DFT results

crystal, space group, theory, result
CsScUS5, "Cmcm, no. 63", r2SCAN+rVV10, size of the spin moment per uranium atom with spin-orbit interaction included 1.74 μB
Y4Bi3, "I-43d, no. 220", r2SCAN+rVV10, size of the spin moment per yttrium atom with spin-orbit interaction included 0.37 μB; spin contribution to the total magnetic moment with SOC 2.96 μB per formula unit
Ba3CrSn2O9, "C2/m, no. 12", r2SCAN+U, size of the spin moment per chromium atom with spin-orbit interaction included 1.74 μB
TaFe, "Pm-3m, no. 221", DFT-r2SCAN, size of the spin moment per tantalum atom with spin-orbit interaction included 0.30 μB; size of the spin moment per iron atom with spin-orbit interaction included 1.60 μB; spin contribution to the total magnetic moment with SOC 1.00 μB per formula unit